First-principles data

subsurface interstitial O under the Ru(0001) surface, the most weakly bound atom of an adsorbed layer of 15.7 O atoms/nm² (9 per cell), with the others left on the surface, most stable site up to 2.15 Å deep by r2SCAN+rVV10 on rescaled rev-vdW-DF2 geometries (remark: the same calculation in rev-vdW-DF2 missed its lab check on pure metals) -> E_rel with respect to O_ads 2.42 eV